[MACE-MPA-0 (machine-learned potential)] PtAg3 (R-3m): compression modulus = 117 GPa
[DFT-PBEsol] Ti5Pt (P2/m): compression modulus = 143 GPa
[DFT-PBEsol] CsHgBiF6 (P312): compression modulus = 21 GPa
[PET-OMat-S (machine-learned potential)] Mn2CoCu3Ni2 (Fmmm): compression modulus = 151 GPa
[EAM (force field)] TiMoCu (P4/nmm): compression modulus = 141 GPa
[PET-OMAD-S (machine-learned potential)] Sc6IrSb2 (P-62m): compression modulus = 79 GPa
[MEAM (force field)] NiAl5 (P-3m1): compression modulus = 91 GPa
[SevenNet-0 (machine-learned potential)] Hf3Zr2C2N3 (R3m): compression modulus = 252 GPa
[DFT-r2SCAN] Si2GeO6 (C2): compression modulus = 42 GPa
[DFT-PBEsol] VFe2Pt2 (C2/m) (remark: doubtful): compression modulus = 218 GPa
[Stillinger-Weber (force field)] Cd4ZnHgS6 (Cm): compression modulus = 64 GPa
[HSE06+D3(BJ)] TaSn2S3Se3 (P3m1): compression modulus = 47 GPa